Simulation summary

Compound & Space group & Case & Functional & Remark & Result \\
\hline
HfNi4Al3 & P4/mmm & Ga substituting for Al (site 3 of 3), 1 in 12 & r²SCAN & - & mean density of states in a window of roughly ±0.4 eV centred on E$_{F}$ 0.501 states/eV per atom \\
cubic V$_{3}$Ir & Fm$\bar{3}$m, No. 225 & (110)-oriented surface, d$_{slab}$ = 8.4 Å & HISS+SOC & doubtful: it includes the strain energy of another functional's geometry & specific surface energy 3.31 J m-2 \\
SrGe$_{2}$I$_{6}$ & - & neutral Ge-on-I antisite (Ge$_{I}$) (next to 1 Ge and 2 Sr) in a sheet, 27-atom supercell & GGA-PBEsol & - & total spin magnetic moment of the cell 3 μ_B \\
Hf4NbC5 & I4/m & - & GGA-PBEsol & - & mean density of states in a window of roughly ±0.4 eV centred on E$_{F}$ 0.215 states/eV per atom \\